Computed values

Task: estimate the r2SCAN on HSE06 geometries result for Cd on Ga's site next to Mg on Ga's site in wurtzite GaN in P63mc (charge 0, spin 1, about Cs symmetry, nucleus: Ga with 4 N at 1.90 to 1.95 Å, 3.98 Å from the atom with the most spin, mean of 2 alike).
Answer: e²qQ/h for ⁶⁹Ga 13.3 MHz and spin density integrated over the atom's Voronoi cell -0.004 electrons

Q: What does PBEsol on HSE06 geometries give for a Be-on-Ga substitution next to a F-on-O substitution in monoclinic Ga2O3 (charge +1, spin 1/2, on the Ga site with 4 O at a mean 1.84 Å and the O site with 3 Ga at a mean 1.91 Å, about C1 symmetry, nucleus: Ga with 4 O at 1.81 to 1.93 Å, 1.93 Å from the atom with the most spin)?
A: The e²qQ/h for ⁶⁹Ga is 25.3 MHz and the spin density integrated over the atom's Voronoi cell is -0.004 electrons.